formula	system	method	remark	result
the reaction SiBr2I2* → SiBr2I* + I* on Mo/Si-terminated tetragonal MoSi2(110)	-	r2SCAN+rVV10//rev-vdW-DF2	the same calculation in rev-vdW-DF2 missed its lab check; the barrier may be too low, as DFT didn't follow the whole path	ETS − EIS, with the adsorbed reactant as initial state 0.29 eV; transition-state energy referenced to the vapor-phase reactant -2.55 eV
an In dangling bond (backed by two As and two O) near the interface of Al2O3 on In-terminated InAs(001)	1.0 Å into the InAs from interface 1, the upper cation-terminated (001) face of InAs against Al2O3, total charge +1, reaction: In-H + H on an anion → bare In + H2	HISS + transition-state theory with a kT/h prefactor	one path at one site in one model; may include a change elsewhere in the stack; not checked against measurements	log10(k_rev/s⁻¹) with zero-point energy correction at 125 °C 1.2; log10(k_rev/s⁻¹) with zero-point energy correction at 400 °C 6.2